Computed values

At the PBEsol level, MgBa2Ca2Pd3O8 (P4/mmm) shows a density of states within about 0.4 eV of the Fermi level of 0.315 states/eV per atom.
At the rev-vdW-DF2 level, ordered TiS1.25Se0.75 (No. 156) (P3m1 ordered phase, 15% dissimilar pairs) shows a density of states within about 0.4 eV of the Fermi level of 0.413 states/eV per atom.